Crystal	Space group	Theory	Surface energy [J/m2]
Sn2TlMg2As5(100) surface	C222, No. 21	r²SCAN+rVV10	0.56
Na2Ca6Mn8Si15H3O45B(1-10) surface	P1, No. 1	r²SCAN+U	0.84